First-principles data

When a neutral Mg vacancy (site 2 of 3) in Ba2Mg4GaSn3 in P-4m2 (30-atom cell, from the pure elements) is calculated with r2SCAN+SOC (remark: doubtful: it includes the strain energy of another functional's geometry), the formation enthalpy is 2.05 eV. When neutral zirconium on the tin site (ZrSn) (6-fold site) in ZrCuSn in P31m, no. 157 (supercell size: 27 atoms, reference: pure elements) is calculated with PBEsol, the formation enthalpy is 1.83 eV. When a neutral Ga-on-Mg antisite in Sr3Mg2Au4Ga2 in P-3m1 (33-atom cell, from the pure elements) is calculated with r2SCAN, the formation enthalpy is 0.20 eV. When neutral interstitial copper (Cuᵢ) in BiIn₂SbTe₆ in Cm, no. 8 (supercell size: 30 atoms, reference: pure elements) is calculated with r2SCAN+D3(BJ), the formation enthalpy is 0.61 eV. When a neutral S vacancy (site 2 of 2) in Mn2CrGeS6 in R3 (30-atom cell, from the pure elements) is calculated with SevenNet-0 (machine-learned potential), the formation enthalpy is 1.16 eV. When neutral ruthenium on the hafnium site (RuHf) (site 2 of 3) in Hf₅ZrRu₆ in Cmmm, no. 65 (supercell size: 36 atoms, reference: pure elements) is calculated with MACE-MPA-0 (machine-learned potential), the formation enthalpy is 2.94 eV. When a neutral tellurium vacancy (VTe) in CdHg₂SeTe₂ in I4̄m2, no. 119 (supercell size: 30 atoms, reference: pure elements) is calculated with MACE-MPA-0 (machine-learned potential), the formation enthalpy is 1.72 eV. When a neutral arsenic vacancy (VAs) (next to 1 As, 1 Au and 2 Pt) in Pt₃AuAs₈ in R3̄, no. 148 (supercell size: 24 atoms, reference: pure elements) is calculated with LDA (remark: doubtful: it includes the strain energy of another functional's geometry), the formation enthalpy is 2.29 eV. We ran HSE06 on a neutral Nb vacancy in Ti2NbSi2 in P4/mbm (30-atom cell, from the pure elements) (remark: doubtful: it includes the strain energy of another functional's geometry) and found that its formation enthalpy is 4.10 eV. We ran PBEsol on neutral interstitial fluorine (Fᵢ) in Hf₂TiGeO₈ in P2/m, no. 10 (supercell size: 24 atoms, reference: pure elements) and found that its formation enthalpy is 1.30 eV. When a neutral nickel vacancy (Vac_Ni) (8-fold site) in VNi₂Te₃ in P2₁/m, no. 11 (supercell size: 24 atoms, reference: pure elements) is calculated with r2SCAN+D3(BJ) (remark: doubtful: it includes the strain energy of another functional's geometry), the formation enthalpy is 0.84 eV. When a neutral C interstitial in Y2Sc2Ge2N in I4/mmm (35-atom cell, from the pure elements) is calculated with WC (remark: doubtful: it includes the strain energy of another functional's geometry), the formation enthalpy is 0.97 eV. When a neutral antimony vacancy (VSb) (4-fold site) in Nb₄Co₅Sb₅ in I4̄, no. 82 (supercell size: 28 atoms, reference: pure elements) is calculated with MACE-MPA-0+D3(BJ) (machine-learned potential), the formation enthalpy is 4.53 eV. We ran PBEsol on a neutral gallium vacancy (VGa) (site 5 of 5) in Ga₅Al₂P₅As₂ in Cm, no. 8 (supercell size: 28 atoms, reference: pure elements) and found that its formation enthalpy is 4.35 eV. When a neutral Sn vacancy (site 2 of 3) in Sr2Ir3AgSn4 in P-4m2 (30-atom cell, from the pure elements) is calculated with PET-OMAD-S (machine-learned potential), the formation enthalpy is 2.82 eV. When neutral cadmium on the magnesium site (CdMg) in MgCdZnO₃ in C2/m, no. 12 (supercell size: 36 atoms, reference: pure elements) is calculated with vdW-DF3-opt1 (remark: doubtful: it includes the strain energy of another functional's geometry), the formation enthalpy is 3.56 eV. We ran r2SCAN+SOC on a neutral platinum vacancy (VPt) in Sc₂Rh₄Pt₂B in I4/mmm, no. 139 (supercell size: 36 atoms, reference: pure elements) (remark: doubtful: it includes the strain energy of another functional's geometry) and found that its formation enthalpy is 2.64 eV. We ran MS0 on a neutral Cu vacancy (site 2 of 4) in AgCu8In3 in Cm (36-atom cell, from the pure elements) (remark: doubtful: it includes the strain energy of another functional's geometry) and found that its formation enthalpy is 0.96 eV. We ran BEEF-vdW on a neutral oxygen vacancy (VO) in SrB₂NbO₆ in R3̄, no. 148 (supercell size: 30 atoms, reference: pure elements) (remark: doubtful: it includes the strain energy of another functional's geometry) and found that its formation enthalpy is 5.19 eV. We ran TM on a neutral S-on-Se antisite (site 2 of 5) in In3Ga5Se5S3 in P3m1 (64-atom cell, from the pure elements) (remark: doubtful: it includes the strain energy of another functional's geometry) and found that its formation enthalpy is -0.12 eV. When a neutral gold vacancy (VAu) in ZrRhPdAu in Pmmm, no. 47 (supercell size: 32 atoms, reference: pure elements) is calculated with r2SCAN+SOC (remark: doubtful: it includes the strain energy of another functional's geometry), the formation enthalpy is 1.83 eV. When a neutral arsenic vacancy (VAs) (site 3 of 4) in InAl₅P₂As₄ in Pm, no. 6 (supercell size: 24 atoms, reference: pure elements) is calculated with HSE06 (remark: doubtful: it includes the strain energy of another functional's geometry), the formation enthalpy is 3.73 eV. When a neutral tellurium vacancy (VTe) in RuSeTe in P2₁3, no. 198 (supercell size: 24 atoms, reference: pure elements) is calculated with r2SCAN, the formation enthalpy is 3.84 eV. When a neutral Se vacancy (site 2 of 3) in Hf4SSe3Te4 in Pm (24-atom cell, from the pure elements) is calculated with SCAN+rVV10 (remark: doubtful: it includes the strain energy of another functional's geometry), the formation enthalpy is 4.35 eV.